| compound | space group | theory | remark | mixing energy relative to SrMgZn₂Si₂ and SrMgCu₂Si₂ in the P3̄m1 structure [meV/atom] |
|---|---|---|---|---|
| Sr2Mg2ZnCu3Si4 | Cm | AM05 | doubtful: it includes the strain energy of another functional's geometry | -0.284 |